First-principles data

| Formula | Symmetry | Functional | Elastic constant C13 [GPa] | Elastic constant C33 [GPa] | Elastic constant C44 [GPa] | Poisson's ratio (Hill average) | Longitudinal speed of sound in a polycrystal [km/s] | Transverse speed of sound in a polycrystal [km/s] |
|---|---|---|---|---|---|---|---|---|
| Cd₃Mg₂S₄Se | R3m, No. 160 | PBEsol | 40.23 | 91.55 | 14.89 | 0.364 | 4.467 | 2.066 |